{"compound": "Al₂NiTi", "space_group": "Cmcm", "method": "MS2", "density of states N(E) averaged over approximately EF ± 0.2 eV [states/eV per atom]": 0.534}